DFT results

A surface O atom (bonded to 3 Ti, and to Mo of the adsorbate; level with the adsorbate-free surface's top heavy atom) beside the adsorbed product of the step O-H* + MoO2Cl2 → O-MoO2Cl* + HCl on TiN(111), with a full layer of O in the places of the next N, and H on one O in three (coverage 1.08 per nm²) was studied in r2SCAN+rVV10 (remark: an idealized termination; the product may have lower forms), where its minimum O–Ti bond length equals 2.12 Å, its longest O–Ti bond length equals 2.15 Å and its O–Mo bond length to the adsorbate equals 1.91 Å.